DFT results

gas-phase dissociation Hf(NH2)(NMe2)3 → Hf(NH2)(NMe2)2 + NMe2 by ωB97M-V//ωB97X-D3(BJ) (remark: not checked against measurements) -> bond dissociation energy at 0 K 4.11 eV
gas-phase dissociation CoCl(tmeda) → Co(tmeda) + Cl, tmeda: tetramethylethylenediamine by B2GP-PLYP-D3(BJ)//ωB97X-D3(BJ) (remark: not checked against measurements; a ground state's spin is unsure; an electronic state is unsure) -> bond dissociation energy at 0 K 5.60 eV
gas-phase dissociation AlHMe → AlMe + H by B2GP-PLYP-D3(BJ)//ωB97X-D3(BJ) (remark: not checked against measurements) -> bond dissociation energy at 0 K 1.94 eV
gas-phase dissociation PCl2(NEt2) → PCl(NEt2) + Cl by B2GP-PLYP-D3(BJ)//ωB97X-D3(BJ) (remark: not checked against measurements) -> bond dissociation energy at 0 K 3.44 eV
the gas-phase dissociation AsCl2(NEtMe) → AsCl2 + NEtMe by r²SCAN-D4//ωB97X-D3(BJ) (remark: not checked against measurements) -> bond dissociation energy at 0 K 2.32 eV
gas-phase dissociation InMe2(PH3) → InMe2 + PH3 by B2GP-PLYP-D3(BJ)//ωB97X-D3(BJ) (remark: not checked against measurements) -> bond dissociation energy at 0 K 0.26 eV
gas-phase dissociation SiMe(NMe2)3 → SiMe(NMe2)2 + NMe2 by r²SCAN-D4//ωB97X-D3(BJ) (remark: not checked against measurements) -> bond dissociation energy at 0 K 3.79 eV
the gas-phase dissociation WSF4 → WSF3 + F by B2GP-PLYP-D3(BJ)//ωB97X-D3(BJ) (remark: not checked against measurements) -> bond dissociation energy at 0 K 5.48 eV
cleavage of the TiH₂Cl–Cl bond in gas-phase TiH₂Cl₂ by B2GP-PLYP-D3(BJ)//ωB97X-D3(BJ) (remark: not checked against measurements) -> bond dissociation energy at 0 K 4.42 eV
cleavage of the PBr₃–O bond in gas-phase POBr₃ by CCSD(T)//ωB97X-D3(BJ) (remark: not checked against measurements) -> bond dissociation energy at 0 K 5.08 eV
gas-phase MoCl(CO) fragmentation yielding MoCl and CO by B2GP-PLYP-D3(BJ)//ωB97X-D3(BJ) (remark: not checked against measurements) -> bond dissociation energy at 0 K 1.48 eV
gas-phase dissociation Si(CH2SiMe3)Cl3 → Si(CH2SiMe3)Cl2 + Cl by PBE0-D3(BJ)//ωB97X-D3(BJ) (remark: not checked against measurements) -> bond dissociation energy at 0 K 4.66 eV
cleavage of the NiBr–Cl bond in gas-phase NiClBr by r²SCAN-D4//ωB97X-D3(BJ) (remark: not checked against measurements) -> bond dissociation energy at 0 K 4.23 eV
gas-phase Ti(SiCl₃)Cl₃ fragmentation yielding TiCl₃ and SiCl₃ by PBE0-D3(BJ)//ωB97X-D3(BJ) (remark: not checked against measurements) -> bond dissociation energy at 0 K 1.69 eV
the gas-phase dissociation ZnCl(hmds) → ZnCl + hmds, hmds: bis(trimethylsilyl)amido by B2GP-PLYP-D3(BJ)//ωB97X-D3(BJ) (remark: not checked against measurements) -> bond dissociation energy at 0 K 4.05 eV
gas-phase dissociation Ti(NEt2) → Ti + NEt2 by PBE0-D3(BJ)//ωB97X-D3(BJ) (remark: not checked against measurements; a ground state's spin is unsure) -> bond dissociation energy at 0 K 3.08 eV
the gas-phase dissociation MoOCl → MoCl + O by r²SCAN-D4//ωB97X-D3(BJ) (remark: not checked against measurements) -> bond dissociation energy at 0 K 6.29 eV
the gas-phase dissociation WI5 → WI4 + I by CCSD(T)//ωB97X-D3(BJ) (remark: not checked against measurements) -> bond dissociation energy at 0 K 1.12 eV
gas-phase dissociation Sn(iPr)(NMe2)3 → Sn(NMe2)3 + iPr by r²SCAN-D4//ωB97X-D3(BJ) (remark: not checked against measurements) -> bond dissociation energy at 0 K 1.81 eV
gas-phase dissociation InH2(OEt) → InH2 + OEt by r²SCAN-D4//ωB97X-D3(BJ) (remark: not checked against measurements; a structure keeps a stray imaginary mode) -> bond dissociation energy at 0 K 3.10 eV
gas-phase dissociation Ir(C5Me5)(cod) → Ir(C5Me5) + cod, cod: 1,5-cyclooctadiene by ωB97M-V//ωB97X-D3(BJ) (remark: not checked against measurements; a ground state's spin is unsure) -> bond dissociation energy at 0 K 5.21 eV
the gas-phase dissociation GaH2(OH2) → GaH(OH2) + H by ωB97M-V//ωB97X-D3(BJ) (remark: not checked against measurements) -> bond dissociation energy at 0 K 1.73 eV
the gas-phase dissociation ZnEt2(NHMe2) → ZnEt2 + HNMe2 by PBE0-D3(BJ)//ωB97X-D3(BJ) (remark: not checked against measurements) -> bond dissociation energy at 0 K 0.43 eV
gas-phase dissociation BMe3(PH3) → BMe3 + PH3 by PBE0-D3(BJ)//ωB97X-D3(BJ) (remark: not checked against measurements) -> bond dissociation energy at 0 K 0.16 eV